Computed values

Task: estimate the r2SCAN+rVV10 result for a (0001) slab in vacuum with 4 cation layers cleaved from bulk wurtzite GaN (space group P6_3mc) (2×2 cell, adsorbates: OH⁻ (positive face) and H⁺ (negative face), coverage 3 per 35 Å² on each face) (remark: not checked against measurements).
Answer: surface stress along the cell's 6.37 Å edge (positive if tensile) 1.88 N/m, surface stress perpendicular to the cell's 6.37 Å edge (positive if tensile) 1.32 N/m and magnitude of the shear surface stress along the cell's 6.37 Å edge 0.01 N/m